Simulation summary

Calculations on GaInPAs in Pm with B3LYP yield a computed Eg^dir of 1.302 eV.
With LDA, we obtain for CaNaBN2 in I-4m2 a computed Eg^dir of 2.024 eV.